According to r2SCAN+rVV10, a rearranged form of fluorinated β-Ga2O3(010), with terminal F and bridging F, after replacing 2.9 O per nm² by 2 F each (surface area of 1.37 nm² per cell) (remark: a rebuilt layer, which a real surface needn't reach) has a valence band maximum of the slab's upper half relative to vacuum of -9.28 eV and a conduction band edge of the slab's upper half on the absolute (vacuum) scale of -5.23 eV.
At the HSE06//r2SCAN+rVV10 level, initially bare amorphous HfO2, after adsorbing 0.8 HBr per nm² (1.20 nm² cell) (remark: one patch of a glass that a learned potential made) shows a valence band maximum of the slab's upper half relative to vacuum of -7.51 eV and a conduction band edge of the slab's upper half on the absolute (vacuum) scale of -2.42 eV.
According to r2SCAN+rVV10, initially bare MgO(100), after replacing 5.7 O per nm² by 2 Br each (1.41 nm² cell) (remark: a rebuilt layer, which a real surface needn't reach) has a valence band maximum of the slab's upper half relative to vacuum of -7.18 eV and a conduction band edge of the slab's upper half on the absolute (vacuum) scale of -2.65 eV.
At the HSE06//r2SCAN+rVV10 level, α-quartz SiO$_2$(0001) with 9.7 geminal OH groups per nm² (surface area of 1.44 nm² per cell) shows a valence band maximum of the slab's upper half relative to vacuum of -9.29 eV and a conduction band edge of the slab's upper half on the absolute (vacuum) scale of -1.64 eV.
At the r2SCAN+rVV10 level, AlN(10-10), with one F on each top Al and one H on each top N, after adsorbing 8.6 HF per nm² (0.93 nm² cell) (remark: a rebuilt layer, which a real surface needn't reach) shows a valence band maximum of the slab's upper half relative to vacuum of -7.44 eV and a conduction band edge of the slab's upper half on the absolute (vacuum) scale of -2.17 eV.
At the HSE06//r2SCAN+rVV10 level, β-Si3N4(0001) with 6.0 F and 6.0 NH per nm² (1.50 nm² cell) shows a valence band maximum of the slab's upper half relative to vacuum of -6.92 eV and a conduction band edge of the slab's upper half on the absolute (vacuum) scale of -0.90 eV.
According to HSE06//r2SCAN+rVV10, H-terminated Si(110) (one H per top Si atom) with 1.6 HCl per nm² adsorbed (surface area of 1.25 nm² per cell) (remark: a rebuilt layer, which a real surface needn't reach; r2SCAN+rVV10 missed its lab check on level shifts) has a valence band maximum of the slab's upper half relative to vacuum of -5.44 eV and a conduction band edge of the slab's upper half on the absolute (vacuum) scale of -3.74 eV.
According to HSE06//r2SCAN+rVV10, the (0001) surface of GaN, three quarters of its topmost gallium atoms capped by OH and the remainder by H$_2$O, after exchanging 2.9 OH per square nanometer for fluorine (surface area of 1.05 nm² per cell) (remark: the polar slab has an unscreened field; the starting surface has a lower form) has a valence band maximum of the slab's upper half relative to vacuum of -7.60 eV and a conduction band edge of the slab's upper half on the absolute (vacuum) scale of -3.37 eV.
At the r2SCAN+rVV10 level, pristine rutile SnO$_2$(110) after adsorption of 4.7 HCl/nm² (surface area of 1.29 nm² per cell) (remark: sensitive to the slab's thickness) shows a valence band maximum of the slab's upper half relative to vacuum of -6.97 eV and a conduction band edge of the slab's upper half on the absolute (vacuum) scale of -5.58 eV.
According to HSE06//r2SCAN+rVV10, OH-terminated amorphous InGaZnO$_4$ (restructured, HF uptake of 1.7 molecules nm⁻²) (surface area of 1.16 nm² per cell) (remark: a rebuilt layer, which a real surface needn't reach; one patch of a glass that a learned potential made) has a valence band maximum of the slab's upper half relative to vacuum of -7.45 eV and a conduction band edge of the slab's upper half on the absolute (vacuum) scale of -3.94 eV.
At the r2SCAN+rVV10 level, pre-fluorinated wurtzite ZnO(10$\bar{1}$0) (rearranged, F-bearing) that has lost 0.7 O/nm² and gained 2 F in place of each lost atom (surface area of 1.34 nm² per cell) (remark: a rebuilt layer, which a real surface needn't reach) shows a valence band maximum of the slab's upper half relative to vacuum of -7.49 eV and a conduction band edge of the slab's upper half on the absolute (vacuum) scale of -5.55 eV.